DFT results

Formula  Space group  Functional  Volume [Å³ per atom]
Li2HgSiTe4  I-42m  r2SCAN+rVV10  30